With r2SCAN, we obtain for an Au atom occupying a Hf lattice site (AuHf) in monoclinic hafnia (total spin moment of 0 μB in the +1 charge state and 1 μB in the 0 charge state, with a metastable structure in the 0 charge state) (remark: one charge is never the lowest (negative U); such energies were too low in their lab check) a vertical emission energy for radiative electron capture at charge state +1 of 2.35 eV and an E_abs for electron photoemission to the conduction band from q = 0 (vertical) of 4.54 eV.